Simulation summary

[DFT (r2SCAN)] Rb3CaCd2F9 [#164]: electric field gradient Vzz at Ca = -0.091 ×10²¹ V/m², quadrupole asymmetry parameter for calcium = 0.00, Ca quadrupolar coupling magnitude = 0.089 MHz, highest nuclear quadrupole resonance frequency of calcium = 0.019 MHz, electric field gradient Vzz at Cd = 0.096 ×10²¹ V/m², quadrupole asymmetry parameter for cadmium = 0.00
[r²SCAN+U] MgGaCrO4 [#91]: atomic volume = 10 Å³/atom
[DFT (r2SCAN)] Pd4BBi [#15]: shortest Pd–B distance = 2.07 Å, shortest Pd–Bi distance = 2.81 Å
[DFT (r2SCAN)] Na3Al(HPO4)(PO4)(OH) [#12]: average net Bader charge per Na atom = 0.89 e, average net Bader charge per Al atom = 2.61 e, average net Bader charge per H atom = 0.63 e, average net Bader charge per P atom = 3.88 e, average net Bader charge per O atom = -1.59 e
[DFT (r2SCAN)] TlCu2TaS4 [#40]: Tl 6s PDOS per atom integrated over occupied states = 2.0, DOS-weighted average of E − E_VBM over occupied Tl 6s states = -4.87 eV, Tl 6p PDOS per atom integrated over occupied states = 0.7, Cu 3d PDOS per atom integrated over occupied states = 9.7, DOS-weighted average of E − E_VBM over occupied Cu 3d states = -2.13 eV, Ta 5d PDOS per atom integrated over occupied states = 3.9
[DFT (r2SCAN)] NaTlGeO4 [Pnma]: Ge 4p PDOS per atom integrated over occupied states = 1.0, DOS-weighted average of E − E_VBM over occupied Ge 4p states = -3.29 eV, O 2p PDOS per atom integrated over occupied states = 5.0, DOS-weighted average of E − E_VBM over occupied O 2p states = -1.86 eV
[DFT (r2SCAN)] La3Sc2Zn3 [#71]: largest local spin moment inside an integration sphere = 0.16 Bohr magnetons
[r²SCAN+U+rVV10] CsV2I8 [#2]: average net Bader charge per Cs atom = 0.84 e, average net Bader charge per V atom = 1.40 e, average net Bader charge per I atom = -0.46 e
[hybrid DFT (HSE06)] Au6SiBi2 [#225]: computed band gap Eg = 0.0 eV
[DFT (r2SCAN)] Pd2Pt3Cu4 [#12]: mean Bader atomic volume of palladium = 14.7 Å^3, mean Bader atomic volume of platinum = 17.0 Å^3, mean Bader atomic volume of copper = 10.6 Å^3
[DFT (r2SCAN)] Ta2Ni2Ga [#65]: plasma energy ħω_p = 4.60 eV, rms Fermi velocity ⟨v_F²⟩^(1/2) = 4.47 ×10⁵ m/s, interconnect figure of merit ρλ = 10.8 ×10⁻¹⁶ Ω m², smallest principal plasma frequency = 3.01 eV, Drude plasma energy (maximum over directions) = 5.83 eV, electrical resistivity times electron mean free path (ρ·λ) for transport along the best axis = 7.02 ×10⁻¹⁶ Ω m²
[DFT (r2SCAN)] Y2RhPt [#26]: heat of formation = -1.1 eV atom⁻¹